DFT results

compound  symmetry  case  functional  result
HfSn3SSe7  P3m1  (0001) biaxial strain, ε = +1.2%  DFT (LDA)  average volume per atom 24.1 Å^3/atom
BeZn4SeTe4  Imm2  +1% biaxial strain in the (100) plane  DFT-PBEsol  E(ε) − E(0) 1.702 meV atom⁻¹; average in-plane stress (tensile positive) 1.058 GPa